intermetallic Ta3Ru4Cu in Pmmm, ε = +2% along [001], all other strain components zero by r²SCAN → mean NN distance 2.646 Å, min. Ta–1NN distance 2.580 Å, maximum first-shell Ta–neighbour separation r_max 3.232 Å
HP-clinoenstatite magnesium metasilicate, shear strain of +3.6% between the [001] and [010] directions by HSE → mean NN distance 1.695 Å, min. O–1NN distance 1.585 Å, maximum first-shell O–neighbour separation r_max 1.685 Å
intermetallic Fe3RhPt2 in P3m1, lattice fixed to that of Ru3RhPt2 by r²SCAN → mean NN distance 2.627 Å, average Fe-site bond length (12 nearest neighbors) 2.669 Å
La4RuNi3 in Pmm2, on the lattice of La4RuAu3 by GGA-PBEsol → mean NN distance 2.693 Å, average Ni-site bond length (9 nearest neighbors) 3.024 Å
C18H14O2Se2 in P-1, lattice fixed to that of C18H14O2S2 by r2SCAN+D3(BJ) → mean NN distance 1.173 Å, average Se-site bond length (2 nearest neighbors) 1.871 Å
intermetallic U2Pt2Sn in P4/mbm, shear strain of +4.5% between the [100] and [001] directions by GGA-PBEsol → mean NN distance 2.814 Å, min. U–1NN distance 2.773 Å, maximum first-shell U–neighbour separation r_max 3.030 Å
intermetallic MoRu2Al6 in Fmmm, (001) plane strained biaxially by +1%, remaining dimensions unchanged by r²SCAN → mean NN distance 2.589 Å, min. Mo–1NN distance 2.642 Å, maximum first-shell Mo–neighbour separation r_max 3.207 Å
Tl2SnCl6 in Fm-3m, +1.5% biaxial strain in the (001) plane, other dimensions held by GGA-PBEsol → mean NN distance 2.681 Å, min. Cl–1NN distance 2.439 Å, maximum first-shell Cl–neighbour separation r_max 2.446 Å
MgAg2C2O6 in R-3, lattice fixed to that of Na2MgC2O6 by r²SCAN → mean NN distance 1.545 Å, average Ag-site bond length (6 nearest neighbors) 2.482 Å
H4GeNCl3 in R3, on the lattice of H4SnNCl3 by r2SCAN+rVV10 → mean NN distance 1.612 Å, average Ge-site bond length (3 nearest neighbors) 2.362 Å
Ac2SeTeH2 in P-3m1, lattice fixed to that of Ac2SeTeF2 by HSE → mean NN distance 2.815 Å, average H-site bond length (3 nearest neighbors) 2.542 Å
ZnBi2O6 (zinc bismuth oxide) in Pnnm, lattice fixed to that of NiBi2O6 by r²SCAN → mean NN distance 2.052 Å, average Zn-site bond length (6 nearest neighbors) 2.051 Å
V2Ti2O7 (vanadium titanium oxide) in Fd-3m, lattice fixed to that of Al2Ti2O7 by HSE → mean NN distance 1.944 Å, average V-site bond length (8 nearest neighbors) 2.188 Å
intermetallic Sc4RhNi2Ga in R-3m, lattice fixed to that of Sc4RhPd2Ga by r²SCAN → mean NN distance 2.805 Å, average Ni-site bond length (14 nearest neighbors) 3.044 Å
Y4SSe5 in C2/m, lattice fixed to that of Sc4SSe5 by r²SCAN → mean NN distance 2.682 Å, average Y-site bond length (6 nearest neighbors) 2.735 Å
In3Ga2As5 (indium gallium arsenide) in I-4m2, lattice fixed to that of In3Ga2Sb5 by r²SCAN → mean NN distance 2.745 Å, average As-site bond length (4 nearest neighbors) 2.769 Å
SnSi4Ge5 in Imm2, shear strain of +6.75% between the [100] and [001] directions by r²SCAN → mean NN distance 2.407 Å, min. Sn–1NN distance 2.518 Å, maximum first-shell Sn–neighbour separation r_max 2.592 Å
intermetallic Ag4In3Sn3 in P2/c, lattice fixed to that of Ni4In3Sn3 by r²SCAN → mean NN distance 2.597 Å, average Ag-site bond length (11 nearest neighbors) 2.825 Å
2H-niobium disulfide, ε = +2% along [11-20], all other strain components zero by r2SCAN+D3(BJ) → mean NN distance 2.472 Å, min. S–1NN distance 2.472 Å, maximum first-shell S–neighbour separation r_max 2.482 Å
ScMnSi (scandium manganese silicide) in Pnma, lattice fixed to that of ScMnGe by GGA-PBEsol → mean NN distance 2.535 Å, average Si-site bond length (9 nearest neighbors) 2.639 Å
Sr3Sb2P in P-62m, +2.4% shear strain between [1-100] and [11-20] by HSE → mean NN distance 2.936 Å, min. P–1NN distance 2.314 Å, maximum first-shell P–neighbour separation r_max 2.314 Å
Ti2Nb2B3 (titanium niobium boride) in R-3m, lattice fixed to that of Ti2Nb2C3 by r²SCAN → mean NN distance 2.194 Å, average B-site bond length (6 nearest neighbors) 2.199 Å
VSi3C4 in R3m, lattice fixed to that of NbSi3C4 by r²SCAN → mean NN distance 1.928 Å, average V-site bond length (4 nearest neighbors) 2.006 Å
Sn2Cu5S7 (tin copper sulfide) in C2, (100) plane strained biaxially by +2.4%, remaining dimensions unchanged by r²SCAN → mean NN distance 2.341 Å, min. Cu–1NN distance 2.316 Å, maximum first-shell Cu–neighbour separation r_max 2.370 Å
TiMoSe4 (titanium molybdenum selenide) in Cmm2, lattice fixed to that of WMoSe4 by r2SCAN+rVV10 → mean NN distance 2.521 Å, average Ti-site bond length (6 nearest neighbors) 2.542 Å
In2Se5 (indium selenide) in Cc, ε = -3% along [100], all other strain components zero by r2SCAN+D3(BJ) → mean NN distance 2.495 Å, min. In–1NN distance 2.543 Å, maximum first-shell In–neighbour separation r_max 2.741 Å
Pb5Se2S2Te in Immm, lattice fixed to that of Ba5Se2S2Te by HSE → mean NN distance 3.084 Å, average Pb-site bond length (6 nearest neighbors) 3.324 Å
VNb2Mn3 in I4/mmm, on the lattice of TaNb2Mn3 by r²SCAN → mean NN distance 2.626 Å, average V-site bond length (8 nearest neighbors) 2.626 Å
Hg3MgS2Se2 in R3m, lattice fixed to that of MgPb3S2Se2 by r²SCAN → mean NN distance 2.514 Å, average Hg-site bond length (6 nearest neighbors) 3.066 Å
intermetallic NbMnFe in Imma, ε = +2% along [100], all other strain components zero by r²SCAN → mean NN distance 2.513 Å, min. Mn–1NN distance 2.382 Å, maximum first-shell Mn–neighbour separation r_max 2.389 Å
Ag6BiSbO8 in R3, on the lattice of Ag6BiAsO8 by r²SCAN → mean NN distance 2.090 Å, average Sb-site bond length (4 nearest neighbors) 1.948 Å
Ni3GeSi2 in Pmm2, shear strain of +2.25% between the [001] and [100] directions by r²SCAN → mean NN distance 2.323 Å, min. Ni–1NN distance 2.289 Å, maximum first-shell Ni–neighbour separation r_max 2.725 Å